First-principles data

At the r2SCAN with spin–orbit coupling level, electron carriers in rhombohedral Hf₂Ru₃Sb₂ (space group No. 160) (remark: The undoped crystal's own electrons and holes change the coefficient by 10 μV/K or more up to 10¹⁹ per cm³ at 600 K and up to 10²⁰ at 900 K, and the second set's often at heavier doping and lower temperature too. Those values, of which some even have their sign reversed, hang on the gap, and on giving electrons and holes the same relaxation time. HSE06 gives these bands a gap of 1.05 eV) shows a Seebeck coefficient at room temperature and a carrier concentration of 1e+18 cm⁻³ of -798 μV K⁻¹, a Seebeck coefficient at room temperature and a carrier concentration of 1e+19 cm⁻³ of -600 μV K⁻¹, a Seebeck coefficient at room temperature and a carrier concentration of 1e+20 cm⁻³ of -402 μV K⁻¹ and a Seebeck coefficient at room temperature and a carrier concentration of 1e+21 cm⁻³ of -210 μV K⁻¹.

At the HSE06 with spin–orbit coupling level, mobile holes (h⁺) in triclinic C₈H₈CaO₈ (space group No. 2) (remark: The holes are so heavy that they may hop rather than move in bands, which the calculation assumes) shows a Seebeck coefficient at room temperature and a carrier concentration of 1e+18 cm⁻³ of 729 μV K⁻¹, a Seebeck coefficient at room temperature and a carrier concentration of 1e+19 cm⁻³ of 531 μV K⁻¹, a Seebeck coefficient at room temperature and a carrier concentration of 1e+20 cm⁻³ of 331 μV K⁻¹ and a Seebeck coefficient at room temperature and a carrier concentration of 1e+21 cm⁻³ of 114 μV K⁻¹.

According to r2SCAN with spin–orbit coupling, electron carriers in orthorhombic ordered Ba₀.₅Ca₀.₅O (space group No. 62) has a Seebeck coefficient at room temperature and a carrier concentration of 1e+18 cm⁻³ of -461 μV K⁻¹, a Seebeck coefficient at room temperature and a carrier concentration of 1e+19 cm⁻³ of -268 μV K⁻¹, a Seebeck coefficient at room temperature and a carrier concentration of 1e+20 cm⁻³ of -104 μV K⁻¹ and a Seebeck coefficient at room temperature and a carrier concentration of 1e+21 cm⁻³ of -31 μV K⁻¹.

At the HSE06 with spin–orbit coupling level, electron carriers in paraelectric barium aluminum oxide shows a Seebeck coefficient at room temperature and a carrier concentration of 1e+18 cm⁻³ of -390 μV K⁻¹, a Seebeck coefficient at room temperature and a carrier concentration of 1e+19 cm⁻³ of -200 μV K⁻¹ and a Seebeck coefficient at room temperature and a carrier concentration of 1e+20 cm⁻³ of -63 μV K⁻¹.